Calculated properties

Formula & Symmetry & Case & Functional & Remark & Electromigration wind-force coefficient K, Z*$_{wind}$ × ρ, with j parallel to the jump vector (negative = force in the direction of electron flow) [μΩ cm] \\
\hline
HfAl & Cmcm & exchange of a host Al atom with a neighboring Al vacancy, 3.25 Å jump with fractional vector 1, 0, 0 & r2SCAN + a wind-force scattering model & this method missed its lab check; its sign is often wrong in transition metals & 126 \\